compound & symmetry & system & functional & remark & surface energy σ [J m⁻²] & expt. \\
\hline
Y$_{3}$IrO$_{6}$ & #148 & (0001) face & DFT (r2SCAN) & - & 1.28 & - \\
BaHf(BO$_{3}$)$_{2}$ & #167 & (10$\bar{1}$4) face & DFT (r2SCAN) & - & 0.78 & - \\
ThFe$_{4}$B & #191 & (11$\bar{2}$0) face & DFT (r2SCAN) & - & 2.16 & - \\
Zr2FeCo3 & R-3m & (11-20) surface & DFT (r2SCAN) & - & 2.44 & - \\
AgCdAlTe$_{3}$ & #20 & (010) face & r2SCAN+rVV10 & - & 0.41 & - \\
Fe2TiGa & Fm-3m & (110) surface & DFT (r2SCAN) & - & 1.79 & - \\
Cs$_{2}$PBr$_{5}$ & #107 & (100) face & DFT (r2SCAN) & - & 0.12 & - \\
TlFeF$_{6}$ & #148 & (01$\bar{1}$2) face & r2SCAN+U & - & 0.56 & - \\
fluorite cadmium(II) fluoride & - & (110) face & DFT (r2SCAN) & - & 0.62 & - \\
ZnAl$_{2}$Se$_{2}$S$_{2}$ & #74 & (101) face & DFT (r2SCAN) & - & 0.52 & - \\
ScNiSi$_{3}$ & #65 & (101) face, without spin polarization & DFT (r2SCAN) & - & 1.61 & - \\
TiV$_{5}$ & #2 & (1$\bar{1}$1) face & DFT (r2SCAN) & - & 2.46 & - \\
Bi$_{2}$SnSe$_{4}$ & #166 & (0001) face & DFT (r2SCAN) & - & 0.04 & - \\
disodium sulfide (Na$_{2}$S) & #194 & (0001) face & DFT (r2SCAN) & - & 0.31 & - \\
K2NaH2IO6·4H2O & P-1 & (001) surface & DFT (r2SCAN) & - & 0.26 & - \\
CuGaCr$_{4}$Se$_{8}$ & #216 & (111) face & DFT (r2SCAN) & - & 0.65 & - \\
C$_{13}$H$_{7}$NF$_{4}$ & #2 & (013) face & r2SCAN+rVV10 & - & 0.12 & - \\
Fe$_{3}$Pt$_{4}$Al & #123 & (111) face & DFT (r2SCAN) & - & 2.02 & - \\
cubic zirconium oxide & - & (331) face & DFT (r2SCAN) & - & 1.23 & ZrO2 (monoclinic, P21/c): mean surface energy 1.9 J/m² (surface enthalpy, derived from experimental data) \\
GeI$_{3}$ & #148 & (11$\bar{2}$3) face & r2SCAN+rVV10 & - & 0.13 & - \\
In$_{2}$GeTe & #122 & (110) face & DFT (r2SCAN) & - & 0.45 & - \\
InTi$_{4}$N$_{3}$ & #194 & (10$\bar{1}$1) face & DFT (r2SCAN) & - & 1.88 & - \\
o-triiron boride & - & (001) face & DFT (r2SCAN) & - & 2.64 & - \\
Mg$_{3}$MnS$_{4}$ & #215 & (331) face & DFT (r2SCAN) & may be polar & 0.84 & - \\
CaNi$_{2}$SnAs & #107 & (001) face, without spin polarization & DFT (r2SCAN) & - & 0.79 & - \\
Cr2Se3 & P-31c & (11-20) surface & DFT (r2SCAN) & - & 0.78 & - \\
Bi2Ge3Se6 & R3m & (0001) surface & r2SCAN+rVV10 & - & 0.17 & - \\
Hf$_{3}$CuSi$_{3}$ & #12 & (001) face & DFT (r2SCAN) & - & 1.95 & - \\
CsBeAsO$_{4}$ & #33 & (100) face & DFT (r2SCAN) & - & 0.44 & - \\
chalcopyrite ZnGeSb$_{2}$ & #122 & (112) face & DFT (r2SCAN) & may be polar & 0.60 & - \\
In2BiP & I-42d & (102) surface & DFT (r2SCAN) & - & 0.46 & - \\
baghdadite (Ca$_{3}$ZrSi$_{2}$O$_{9}$) & - & (100) face & DFT (r2SCAN) & - & 1.17 & - \\